Simulation summary

Compound & Symmetry & Case & Functional & Remark & Result \\
\hline
In3Ga2P4As & Cm & Hg substituting for Ga (site 2 of 2), 1 in 6 & DFT-PBEsol & doubtful & ΔE$_{sub}$ 1.41 eV \\
lanthanum indium gallium oxide La$_4$In$_3$GaO$_{12}$ & No. 2 & - & TM & doubtful: it includes the strain energy of another functional's geometry & E$_f$ -2.70 eV atom⁻¹ \\
zirconium(IV) molybdate & No. 164 & substitutional Zn impurity at the Mo site (ZnMo), 16.7% Zn & rVV10 & - & net spin magnetic moment per cell 4 μ_B; maximum atom-resolved spin moment 1.554 μ_B \\
Mg2ZrPt3 & P-3m1 & neutral Zr-on-Pt antisite (next to 4 Mg and 4 Zr), 36-atom cell, from the pure elements & r2SCAN+SOC & doubtful: it includes the strain energy of another functional's geometry & E$_f$ 2.68 eV \\
Ga$_2$Se$_2$Te & No. 109 & substitutional Cd impurity at the Ga site (CdGa), 1 in 12 & PET-OMat-S (machine-learned potential) & - & ΔE$_{sub}$ 0.69 eV \\
Ti$_6$C$_2$NO$_3$ & No. 12 & neutral vacant C site (VC), 36-atom cell & SG4 & - & near-Fermi-level density of states (DOS, window half-width ≈ 0.4 eV) 0.484 states/eV per atom \\
Pt5Ni7 & C2/m & - & SevenNet-0 (machine-learned potential) & without LO-TO splitting & ω$_{max}$(Γ) 235 cm⁻¹ \\
CsOsNO$_3$ & No. 62 & - & DFT-PBEsol & - & theoretical energy gap 2.99 eV \\
Sc-Zr-Bi compound ScZrBi & No. 139 & neutral vacant Bi site (VBi), 30-atom cell & DFT (LDA) & - & near-Fermi-level density of states (DOS, window half-width ≈ 0.4 eV) 0.979 states/eV per atom \\
lithium aluminum diselenide & No. 122 & (110) surface, 8.3 Å film & DFT-HSE06 & - & average nearest-neighbour interatomic distance 2.372 Å; extent of the slab's atomic coordinates along the surface normal 6.895 Å; closest atom–atom distance 2.243 Å \\
HfMoCr4 & F-43m & neutral Hf vacancy, 24-atom cell, from the pure elements & BEEF-vdW & - & E$_f$ 4.07 eV \\
Hf-Zr-Ir-W compound HfZrIr$_2$W$_2$ & No. 44 & - & MACE-MPA-0 (machine-learned potential) & - & bulk modulus B$_0$ 253 GPa \\
In$_5$GaNAs$_5$ & No. 1 & neutral vacant In site (VIn) (site 3 of 5), 24-atom cell, from the pure elements & MACE-MPA-0+D3(BJ) (machine-learned potential) & - & E$_f$ 2.29 eV \\
Zn2NBr & Pna21 & (100) surface, 12.4 Å film & HISS+SOC & - & IP 6.73 eV \\
AsSeCl & No. 12 & 2D sheet, 3 layers & EV93 & - & electron affinity χ 4.26 eV \\
zirconium monotelluride & - & neutral Zr-on-Te antisite defect (ZrTe) in a sheet, 36-atom cell & DFT-PBEsol & doubtful & vacuum work function 3.83 eV \\